indium titanium oxide In₂Ti₂O₇ in C2/m, +1% (001) biaxial strain by mBJ -> computed minimum direct band gap 4.568 eV
silver gold mercury oxide Ag₃AuHg₂O₈ in P1̄, under uniaxial strain of -2% in the [100] direction by hybrid DFT (HSE06) -> computed bandgap 1.92 eV